Ca2NiWO6 (Fm-3m) / GGA-PBEsol / incompressibility 169 GPa